Computed values

Compound; System; Functional; Workfunction [eV]
IrGeSe; (001) film, about 14 Å thick (on the ordered crystal's own axes), with Te for the outermost Se; rev-vdW-DF2; 4.78